At the r2SCAN meta-GGA level, the (100) surface of Ba2GdNbO6 (I4/m) (ending in O over O and Ba2GdNbO2) shows an occupied surface-state level above the bulk VBM of 0.26 eV and a mean in-plane tensile surface stress of 0.3 N/m. According to r2SCAN meta-GGA, the LaTa$_{3}$O$_{9}$ (100) surface (Pnma) (outermost layer Ta$_{2}$O$_{3}$, subsurface O) has an occupied surface-state level above the bulk VBM of 0.17 eV and a mean in-plane tensile surface stress of 1.7 N/m. According to r2SCAN+U, the LiCoF$_{4}$ (001) surface (P2$_{1}$/c) (outermost layer F, subsurface F and LiCo) has an occupied surface-state level above the bulk VBM of 0.51 eV and a mean in-plane tensile surface stress of 0.5 N/m. According to r2SCAN meta-GGA, the cubic Rb$_{2}$TiF$_{6}$ (110) surface (outermost layer 2 F, subsurface Rb$_{2}$TiF$_{2}$) has an occupied surface-state level above the bulk VBM of 0.33 eV and a mean in-plane tensile surface stress of 0.0 N/m. At the r2SCAN+U level, the CoAs$_{2}$O$_{6}$ (10$\bar{1}$1) surface (P$\bar{3}$1m) (outermost layer O, subsurface O and As) shows an occupied surface-state level above the bulk VBM of 0.22 eV, a depth of empty surface states below the conduction band minimum of 0.16 eV and a mean in-plane tensile surface stress of 1.8 N/m. According to r2SCAN meta-GGA, the Dy$_{3}$GaS$_{6}$ (010) surface (Cmc2$_{1}$) (outermost layer 2 S, subsurface S) (remark: 4f levels left out) has an occupied surface-state level above the bulk VBM of 1.12 eV and a mean in-plane tensile surface stress of -0.8 N/m. At the r2SCAN meta-GGA level, the MgMo$_{2}$O$_{7}$ (001) surface (P2$_{1}$/c) (outermost layer O, subsurface a half layer of O and Mo) shows an occupied surface-state level above the bulk VBM of 0.22 eV and a mean in-plane tensile surface stress of 0.7 N/m. At the r2SCAN meta-GGA level, the CsSb(PO$_{4}$)$_{2}$ (10$\bar{1}$0) surface (P$\bar{3}$) (outermost layer O (out of PO$_{2}$), subsurface PO (out of PO$_{2}$) and O) shows an occupied surface-state level above the bulk VBM of 0.26 eV, a depth of empty surface states below the conduction band minimum of 0.36 eV and a mean in-plane tensile surface stress of 0.9 N/m. According to r2SCAN meta-GGA, the (100) surface of Y2P4O13 (C2221) (ending in half a plane of O over 2 O) has an occupied surface-state level above the bulk VBM of 2.08 eV, a depth of empty surface states below the conduction band minimum of 2.08 eV and a mean in-plane tensile surface stress of 0.7 N/m. At the r2SCAN+rVV10 level, the C$_{3}$H$_{12}$NNaO$_{8}$P$_{2}$ (101) surface (P$\bar{1}$) (outermost layer 2 H (out of H$_{2}$O), subsurface O, Na, H$_{2}$O, H, O (out of H$_{2}$O) and H) shows an occupied surface-state level above the bulk VBM of 0.27 eV and a mean in-plane tensile surface stress of 0.0 N/m. According to r2SCAN meta-GGA, the La$_{4}$Ge$_{3}$S$_{12}$ (11$\bar{2}$0) surface (R3c) (outermost layer S (out of LaS$_{2}$), subsurface LaS (out of LaS$_{2}$) and GeS) has an occupied surface-state level above the bulk VBM of 0.40 eV and a mean in-plane tensile surface stress of 1.2 N/m. According to r2SCAN meta-GGA, the (101) surface of Ba(NO3)Cl (Pnma) (ending in Cl over Ba) has an occupied surface-state level above the bulk VBM of 0.38 eV, a depth of empty surface states below the conduction band minimum of 0.21 eV and a mean in-plane tensile surface stress of 0.4 N/m. According to r2SCAN+rVV10, the (010) surface of BaPdS2 (Cmcm) (ending in Ba over 2 S) has an occupied surface-state level above the bulk VBM of 0.12 eV and a mean in-plane tensile surface stress of 0.7 N/m. At the r2SCAN meta-GGA level, the monoclinic SrNb$_{2}$O$_{6}$ (012) surface (outermost layer 2 O, subsurface SrO$_{2}$) shows an occupied surface-state level above the bulk VBM of 0.44 eV and a mean in-plane tensile surface stress of 1.7 N/m. According to r2SCAN+rVV10, the (H$_{3}$O)Al(H$_{5}$O$_{2}$)F$_{5}$·2H$_{2}$O (010) surface (Pc) (outermost layer a half layer of H$_{4}$F$_{2}$, subsurface 2 H) has an occupied surface-state level above the bulk VBM of 0.31 eV and a mean in-plane tensile surface stress of 0.8 N/m. According to r2SCAN meta-GGA, the normal spinel Mg$_{2}$TiO$_{4}$ (111) surface (outermost layer a half layer of Mg, subsurface 4 O) has an occupied surface-state level above the bulk VBM of 0.21 eV, a depth of empty surface states below the conduction band minimum of 1.05 eV and a mean in-plane tensile surface stress of -3.7 N/m. According to r2SCAN meta-GGA, the (100) surface of SrVHTeO6 (P21/c) (ending in O over VO) has an occupied surface-state level above the bulk VBM of 0.40 eV and a mean in-plane tensile surface stress of 0.3 N/m. According to r2SCAN meta-GGA, the In$_{2}$(CN$_{2}$)$_{3}$ (10$\bar{1}$1) surface (R$\bar{3}$c) (outermost layer CN$_{2}$, subsurface InN) has an occupied surface-state level above the bulk VBM of 0.69 eV and a mean in-plane tensile surface stress of 0.7 N/m. According to r2SCAN+U, the (101) surface of Ba3CrO5 (I4/mcm) (ending in half a plane of O over O and Ba) has an occupied surface-state level above the bulk VBM of 0.40 eV and a mean in-plane tensile surface stress of 0.2 N/m. According to r2SCAN meta-GGA, the (10-10) surface of La3MgAlS7 (P63) (ending in S over S and La) has an occupied surface-state level above the bulk VBM of 0.41 eV and a mean in-plane tensile surface stress of 0.9 N/m. At the r2SCAN meta-GGA level, the (201) surface of Pr2Be2GeO7 (P-421m) (ending in half a plane of O over half a plane of O and O) (remark: 4f levels left out) shows an occupied surface-state level above the bulk VBM of 0.27 eV, a depth of empty surface states below the conduction band minimum of 0.56 eV and a mean in-plane tensile surface stress of 1.6 N/m. According to r2SCAN meta-GGA, the Sr$_{2}$PO$_{3}$N (001) surface (Pnma) (outermost layer Sr, subsurface 2 O) has an occupied surface-state level above the bulk VBM of 0.14 eV and a mean in-plane tensile surface stress of 0.9 N/m. According to r2SCAN+rVV10, the (100) surface of Cd(NH3)2B6O10N2H6 (Fdd2) (ending in O (out of CdN2O2) over B (out of NH3BO), O, B, half a plane of H, half a plane of O, half a plane of H, NH3O (out of NH3BO), HB, CdN2O (out of CdN2O2) and HB) has an occupied surface-state level above the bulk VBM of 1.39 eV and a mean in-plane tensile surface stress of 0.2 N/m. At the r2SCAN+U level, the Sr$_{2}$FeTaO$_{6}$ (10$\bar{1}$) surface (P2$_{1}$/c) (outermost layer a half layer of O, subsurface a half layer of O and O) shows an occupied surface-state level above the bulk VBM of 0.60 eV, a depth of empty surface states below the conduction band minimum of 0.21 eV and a mean in-plane tensile surface stress of 0.3 N/m. According to r2SCAN+rVV10, the (101) surface of Bi2Se3 (P21/m) (ending in Bi2Se3 over Bi2Se3) has an occupied surface-state level above the bulk VBM of 0.18 eV and a mean in-plane tensile surface stress of -0.1 N/m. At the r2SCAN meta-GGA level, the LaEr$_{3}$S$_{6}$ (30$\bar{1}$) surface (P2$_{1}$/m) (outermost layer 2 S, subsurface S) (remark: 4f levels left out) shows an occupied surface-state level above the bulk VBM of 0.49 eV, a depth of empty surface states below the conduction band minimum of 0.20 eV and a mean in-plane tensile surface stress of 1.1 N/m. At the r2SCAN meta-GGA level, the (010) surface of BiMg2O2(PO4) (Cmcm) (ending in 2 O over P) shows an occupied surface-state level above the bulk VBM of 0.96 eV, a depth of empty surface states below the conduction band minimum of 0.12 eV and a mean in-plane tensile surface stress of -0.2 N/m. At the r2SCAN meta-GGA level, the CuAu-ordered GaAlN$_{2}$ (112) surface (P$\bar{4}$m2) (outermost layer GaAlN$_{2}$, subsurface GaAlN$_{2}$) shows an occupied surface-state level above the bulk VBM of 0.33 eV, a depth of empty surface states below the conduction band minimum of 0.39 eV and a mean in-plane tensile surface stress of -0.8 N/m. At the r2SCAN meta-GGA level, the xenotime TmPO$_{4}$ (110) surface (outermost layer 2 O, subsurface TmP) (remark: 4f levels left out) shows an occupied surface-state level above the bulk VBM of 0.48 eV, a depth of empty surface states below the conduction band minimum of 0.89 eV and a mean in-plane tensile surface stress of 2.2 N/m. At the r2SCAN meta-GGA level, the monazite-type YPO$_{4}$ (011) surface (outermost layer O, subsurface O and YP) shows an occupied surface-state level above the bulk VBM of 0.27 eV and a mean in-plane tensile surface stress of 1.9 N/m. At the r2SCAN meta-GGA level, the orthorhombic Sc$_{2}$W$_{3}$O$_{12}$ (100) surface (outermost layer O, subsurface O and WO) shows an occupied surface-state level above the bulk VBM of 0.35 eV and a mean in-plane tensile surface stress of 0.6 N/m. At the r2SCAN meta-GGA level, the tetragonal BaWO$_{4}$ (001) surface (outermost layer 2 O, subsurface BaW) shows an occupied surface-state level above the bulk VBM of 0.11 eV and a mean in-plane tensile surface stress of 0.8 N/m.